Computed values

derived from first-order quasi-harmonic phonons in HSE06 (with r2SCAN's k-mesh correction) gives Al2GeTe in I-42d a thermoelastic relaxation strength at 300 K by HSE06 of 3.70 parts per thousand. derived from first-order quasi-harmonic phonons in HSE06 (with r2SCAN's k-mesh correction) predicts that HfTe₄ in P4/mcc, #124 has a thermoelastic relaxation strength at 300 K by HSE06 of 8.78 parts per thousand. derived from first-order quasi-harmonic phonons in HSE06 (with r2SCAN's k-mesh correction) gives zircon-type O₄PrV a thermoelastic relaxation strength at 300 K by HSE06 of 2.90 parts per thousand. derived from first-order quasi-harmonic phonons in HSE06 (with r2SCAN's k-mesh correction) gives double perovskite Ca₂InO₆Ta a thermoelastic relaxation strength at 300 K by HSE06 of 11.89 parts per thousand. derived from first-order quasi-harmonic phonons in HSE06 (with r2SCAN's k-mesh correction) predicts that MgAgAs-type GePtTi has a thermoelastic relaxation strength at 300 K by HSE06 of 9.39 parts per thousand. derived from first-order quasi-harmonic phonons in HSE06 (with r2SCAN's k-mesh correction) predicts that Cs₂MgS₂ in Ibam, #72 has a thermoelastic relaxation strength at 300 K by HSE06 of 33.68 parts per thousand.